Simulation summary

At the DFT-r2SCAN level, a titanium substitutional on lanthanum in ZnFeLa2O6 (R-3, #148) (1 in 8) (remark: doubtful: the cells may differ in a second way, such as a distortion that only some of them made, so their differences needn't come from the stated change) shows a substitution energy of 1.64 eV. At the r2SCAN+SOC level, a tellurium substitutional on calcium in CuCa2O3 (Immm, #71) (1 in 10) (remark: doubtful: it includes the strain energy of another functional's geometry) shows a substitution energy of 6.54 eV. According to DFT-HSE06, an arsenic substitutional on antimony (site 1 of 2) in Y8Sb3Te4 (C2/m, #12) (1 in 6) (remark: doubtful: it includes the strain energy of another functional's geometry) has a substitution energy of -0.93 eV. At the N12 level, a bismuth substitutional on tellurium (4-fold site) in Nb3Sb2Te5 (I-43m, #217) (1 in 20) (remark: doubtful: it includes the strain energy of another functional's geometry) shows a substitution energy of 1.25 eV. According to BLYP, a manganese substitutional on lead in PbSe2 (I4/mcm, #140) (1 in 8) (remark: doubtful: it includes the strain energy of another functional's geometry) has a substitution energy of 0.91 eV. According to DFT-HSE06, Sb substituting for P (site 2 of 4) in In7AlP4As4 (Cm) (1 in 12) (remark: doubtful: it includes the strain energy of another functional's geometry) has a substitution energy of 0.47 eV. According to DFT-HSE06, a nickel substitutional on germanium in ZnGeO3 ilmenite (1 in 8) has a substitution energy of 3.11 eV. At the mBEEF level, an arsenic substitutional on ruthenium in Al2Ru (I4/mmm, #139) (1 in 9) (remark: doubtful: it includes the strain energy of another functional's geometry) shows a substitution energy of 4.46 eV. According to PET-OMat-S (machine-learned potential), Re substituting for Sn in alpha-Sn (Fd-3m) (1 in 32) has a substitution energy of 3.61 eV. At the AM05 level, a copper substitutional on gold in AuBe12 (I4/mmm, #139) (1 in 4) (remark: doubtful: it includes the strain energy of another functional's geometry) shows a substitution energy of 0.42 eV. At the rVV10 level, an antimony substitutional on tin in Sn2Hf3S2Se8 (P-3m1, #164) (1 in 6) shows a substitution energy of 0.75 eV. At the optB86b-vdW level, a hafnium substitutional on tantalum in CoTa2 (I4/mcm, #140) (1 in 16) (remark: doubtful: it includes the strain energy of another functional's geometry) shows a substitution energy of 0.05 eV. According to DFT-r2SCAN, an aluminum substitutional on silicon in Sn3Ge8Si (P3m1, #156) (1 in 4) (remark: doubtful) has a substitution energy of -0.29 eV. According to DFT-HSE06, Ru substituting for Nb in A15 Nb3Pt (Pm-3n) (1 in 24) has a substitution energy of -0.12 eV. According to optB88-vdW, Pt substituting for Co in SrCo2Al9 (P6/mmm) (1 in 4) (remark: doubtful: it includes the strain energy of another functional's geometry) has a substitution energy of -0.50 eV. According to DFT-r2SCAN, a silicon substitutional on tin (site 2 of 2) in Sn2Fe (Fmmm, #69) (1 in 24) (remark: doubtful: it includes the strain energy of another functional's geometry) has a substitution energy of 0.44 eV. According to DFT-PBEsol, an arsenic substitutional on copper in chalcopyrite GaCuTe2 (I-42d, #122) (1 in 8) has a substitution energy of 1.90 eV. At the DFT-r2SCAN level, a rhodium substitutional on chromium (3-fold site) in Cr23C6 (Fm-3m, #225) (1 in 23) shows a substitution energy of 0.72 eV. According to N12, a platinum substitutional on tantalum in baddeleyite-type TaNO (1 in 8) has a substitution energy of 8.42 eV. At the DFT-PBEsol level, an aluminum substitutional on tantalum in rhombohedral TaBiBa2O6 (1 in 4) shows a substitution energy of 3.87 eV. According to DFT-PBEsol, a gold substitutional on palladium in Pd3PtFe12 (Im-3m, #229) (1 in 6) has a substitution energy of 0.14 eV. According to DFT (LDA), Au substituting for Sn in 2H-SnS2 (P-3m1) (1 in 9) (remark: doubtful: it includes the strain energy of another functional's geometry) has a substitution energy of 2.01 eV. At the SevenNet-l3i5 (machine-learned potential) level, a chlorine substitutional on iodine (2-fold site) in CaCs2I4 (I4/mmm, #139) (1 in 20) shows a substitution energy of -0.73 eV. According to DFT-r2SCAN, a germanium substitutional on arsenic (next to 2 Bi and 4 Sb) in BiSbAs2 (Pm, #6) (1 in 16) has a substitution energy of 0.42 eV.